Computed values

| formula | space group | functional | electron density-of-states effective mass [m_e] | effective DOS N_c (T = 300 K) [cm^-3] | CB1–CB2 separation within the CBM spin channel [eV] | hole effective mass m_p* [m_e] | hole DOS effective mass [m_e] | effective density of states in the valence band at 300 K [cm^-3] |
|---|---|---|---|---|---|---|---|---|
| CsBeCrS3 | Cmcm | r2SCAN | 4.0 | 2e+20 | 0.54 | 1.8 | 4.7 | 2.6e+20 |